Computed values

We ran hybrid DFT (HSE06) on iron in an interstitial position in corundum (aluminium oxide) (net spin 2 μB at charge +4 and 1 μB at charge +3) (remark: an unsure charge correction; such values missed their lab check) and found that its lattice relaxation energy in charge state +4, starting from the relaxed structure of charge state +3 is 0.98 eV, its S (q = +4, from the q = +3 geometry) is 12, its 1D effective phonon energy ħΩ, charge +4, +4/+3 CCD is 72 meV, its lattice relaxation energy in charge state +3, starting from the relaxed structure of charge state +4 is 1.01 eV, its S (q = +3, from the q = +4 geometry) is 12 and its 1D effective phonon energy ħΩ, charge +3, +4/+3 CCD is 74 meV.

When Mg on Ga's site next to Zn on Ga's site in wurtzite GaN (P63mc) (net spin 2 μB at charge 0 and 1 μB at charge -1) is calculated with HISS (remark: from an extrapolated curve; such values missed their lab check), the lattice relaxation energy in charge state 0, starting from the relaxed structure of charge state -1 is 0.59 eV and the S (q = 0, from the q = -1 geometry) is 18.

When F on C's site next to a vacancy of C in 4H-SiC (P63mc) (on the quasi-cubic site of C and the quasi-cubic site of C, net spin 1 μB at charge 0 and 0 μB at charge -1) is calculated with HISS (remark: such values missed their lab check), the lattice relaxation energy in charge state 0, starting from the relaxed structure of charge state -1 is 0.81 eV and the lattice relaxation energy in charge state -1, starting from the relaxed structure of charge state 0 is 0.67 eV.

We ran DD-r2SCAN on substitutional antimony on the yttrium site in C-type yttrium(III) oxide (on the Y site with 6 O neighbours at a mean 2.28 Å, net spin 0 μB at charge 0 and 1 μB at charge -1, in a metastable form at charge 0) (remark: one charge is never the lowest (negative U); such values missed their lab check) and found that its lattice relaxation energy in charge state 0, starting from the relaxed structure of charge state -1 is 2.04 eV and its lattice relaxation energy in charge state -1, starting from the relaxed structure of charge state 0 is 1.86 eV.

When substitutional manganese on the titanium site in anatase (titania) (net spin 3 μB at charge 0 and 4 μB at charge -1) is calculated with DFT (r2SCAN) (remark: from an extrapolated curve; such values missed their lab check), the lattice relaxation energy in charge state -1, starting from the relaxed structure of charge state 0 is 0.82 eV and the S (q = -1, from the q = 0 geometry) is 14.

When a pair made of indium on a lattice site and selenium on a lattice site in elemental silicon (Si) (net spin 0 μB at charge +1 and 1 μB at charge 0) is calculated with DFT (r2SCAN) (remark: such values missed their lab check), the lattice relaxation energy in charge state +1, starting from the relaxed structure of charge state 0 is 0.04 eV, the S (q = +1, from the q = 0 geometry) is 2.8, the 1D effective phonon energy ħΩ, charge +1, +1/0 CCD is 16 meV, the lattice relaxation energy in charge state 0, starting from the relaxed structure of charge state +1 is 0.04 eV, the S (q = 0, from the q = +1 geometry) is 2.6 and the 1D effective phonon energy ħΩ, charge 0, +1/0 CCD is 15 meV.

When F on O's site next to interstitial H in α-quartz SiO2 (P3221) (net spin 1 μB at charge -1 and 0 μB at charge -2) is calculated with DFT (r2SCAN) (remark: it has rearranged away from the named sites; one charge is never the lowest (negative U); the pair isn't bound at some charges; such values missed their lab check), the lattice relaxation energy in charge state -1, starting from the relaxed structure of charge state -2 is 1.72 eV and the lattice relaxation energy in charge state -2, starting from the relaxed structure of charge state -1 is 2.05 eV.

When an oxygen interstitial in orthorhombic hafnium dioxide (HfO$_2$) (Pca2$_1$, orthorhombic) (net spin 0 μB at charge 0 and 1 μB at charge -1) is calculated with DFT (r2SCAN) (remark: a lower electronic state was found; one charge is never the lowest (negative U); such values missed their lab check), the lattice relaxation energy in charge state 0, starting from the relaxed structure of charge state -1 is 2.10 eV, the S (q = 0, from the q = -1 geometry) is 42, the 1D effective phonon energy ħΩ, charge 0, 0/-1 CCD is 47 meV and the 1D effective phonon energy ħΩ, charge -1, 0/-1 CCD is 35 meV.